The reaction [C5H9O2]* + Ru(EtCp)2 → EtCp* + [C5H9O2]Ru(EtCp) (Ru(EtCp)2 = bis(ethylcyclopentadienyl)ruthenium) at a full inhibitor layer of pivalic acid (bound by tBuCOOH + OH* → C5H9O2* + H2O; 2.8 per nm²) on amorphous SiO2 with 4.1 OH/nm² (1.45 nm² cell, gas at 10 Pa) was studied in transition-state theory on optB88-vdW//r2SCAN+rVV10 (remark: not checked against measurements; from a constrained structure, not a true saddle; one patch of a glass that a learned potential made; the slab has a lower form; with estimated vibrations), where its base-10 logarithm of the unimolecular rate constant from the adsorbed state in s⁻¹ at 250 °C equals -32.3.